{"formula": "L12 Pd3Pt", "sg": "Pm-3m", "xc": "DFT-PBEsol", "incompressibility [GPa]": 227}
{"formula": "monoclinic Co2Ni2SiGe", "sg": "Pm", "xc": "MACE-MPA-0 (machine-learned potential)", "incompressibility [GPa]": 192}
{"formula": "MnFeNi", "sg": "P3m1", "xc": "DFT-PBEsol", "incompressibility [GPa]": 279}
{"formula": "monoclinic ordered Zr0.5Ti0.5Si", "sg": "P21/m", "xc": "MACE-MPA-0 (machine-learned potential)", "incompressibility [GPa]": 150}
{"formula": "rhombohedral AlGaS3", "sg": "R3c", "xc": "DFT-PBEsol", "incompressibility [GPa]": 101}
{"formula": "monoclinic ScTaO4", "sg": "P21", "xc": "MACE-MPA-0 (machine-learned potential)", "incompressibility [GPa]": 203}
{"formula": "monoclinic CdHg5Se5S", "sg": "Pm", "xc": "Stillinger-Weber (force field)", "incompressibility [GPa]": 54}
{"formula": "NiPtPdAu", "sg": "Cm", "xc": "MACE-MPA-0 (machine-learned potential)", "incompressibility [GPa]": 166}
{"formula": "orthorhombic ordered W0.5Mo0.5Si2", "sg": "Cmmm", "xc": "PET-MAD-S 1.6 (machine-learned potential)", "incompressibility [GPa]": 197}
{"formula": "tetragonal AgPt", "sg": "P4/mmm", "xc": "SevenNet-l3i5 (machine-learned potential)", "incompressibility [GPa]": 154}
{"formula": "orthorhombic GaAl2As3", "sg": "Imm2", "xc": "MACE-MPA-0+D3(BJ) (machine-learned potential)", "incompressibility [GPa]": 84}
{"formula": "Cd5S2Se2Te", "sg": "I-4m2", "xc": "DFT-PBEsol", "incompressibility [GPa]": 53}
{"formula": "monoclinic InAlGa2As3Sb", "sg": "Cm", "xc": "DFT-PBEsol", "incompressibility [GPa]": 60}
{"formula": "monoclinic Al6PSb2As3", "sg": "Pm", "xc": "PET-OMat-S (machine-learned potential)", "incompressibility [GPa]": 62}
{"formula": "monoclinic CdZn5S4Te2", "sg": "Cm", "xc": "Stillinger-Weber (force field)", "incompressibility [GPa]": 81}
{"formula": "monoclinic In2Al8P5As5", "sg": "Cm", "xc": "MACE-MPA-0 (machine-learned potential)", "incompressibility [GPa]": 82}